{"compound": "Zr2SSe3", "space_group": "P3m1", "method": "PBE+D3(BJ)", "bulk modulus B [GPa]": 38}
{"compound": "Mg2Cd3Co3O8", "space_group": "Pm", "method": "SevenNet-l3i5 (machine-learned potential)", "remark": "not the ground state", "bulk modulus B [GPa]": 97}